Simulation summary

Crystal & Case & Method & Remark & Co 2p3/2 BE (vs. EF, one-point calibration to experiment) [eV] \\
\hline
bare Co(0001) & surface Co atom (bonded to 9 Co, and to Br of the adsorbate; level with the adsorbate-free surface's top heavy atom; one of 8 alike) beside reacted SiBr4 (split into BrSi (on Co) and 3 × Br (on Co)), coverage 1.19 per nm² & RPBE ΔSCF on r2SCAN+rVV10 geometries & its lab check passed, but had no case like this; its calibration, in a metal, may not carry over; other products may be lower; about the mean of a spin-split line & 778.10 \\